Simulation summary

[r2SCAN+rVV10] TiNiTe2 in P-3m1: ρ_calc = 7.44 g/cm³, energy relative to the most stable decomposition products = 159 meV atom⁻¹, energy of cohesion = 4.22 eV atom⁻¹, electronic density of states at the Fermi level N(E_F) = 0.31 per eV per atom
[r²SCAN] AuFeSr2S4 in P4/mmm: net spin moment = 0.00 μB per atom
[HSE] Ba2CaTeO6 in Fm-3m: calculated bandgap = 5.32 eV
[r2SCAN+U] MgCa4O5 in Pmn2_1, nonmagnetic calculation: calculated bandgap = 3.88 eV
[HSE] lithium aluminium hydride in Pnma: calculated lowest direct bandgap = 5.84 eV
[HSE] RuHfCa2O6 in Cc: calculated bandgap = 1.50 eV
[r2SCAN+rVV10] Ag2RhSiSe5 in P-1: volume per atom = 21.7 Å^3/atom
[optB86b-vdW] Tl2Ti in P-3m1 (remark: the magnetic order is undecided): maximum local magnetic moment = 0.60 μ_B, J_s = 0.15 T, spin polarization ratio at the Fermi energy (absolute value) = 29 %, FM stabilisation energy against the most favourable competing order = 4.7 meV per magnetic atom
[r²SCAN] Ni9Ca5 in R3m: shear modulus G = 37 GPa, Young modulus = 97 GPa
[r²SCAN] Al3CaP3 in R3m: calculated bandgap = 0.63 eV
[r²SCAN] RuFe(221) slab in Pm-3m: E_surf = 2.89 J/m^2
[HSE] Al2Fe4O9 in P-3c1: calculated lowest direct bandgap = 3.43 eV